{"compound": "M-phase (P21/c) ZrO2 (011) film with 5 layers of metal ions and vacuum on both sides", "system": "pristine surface", "method": "one-shot HSE06 on r2SCAN+rVV10 orbitals and geometries", "remark": "not checked against measurements", "surface energy (mean of both faces) [J/m²]": 1.63, "energy difference E − Em (m: bulk monoclinic P21/c phase) [meV per cation]": 770.1}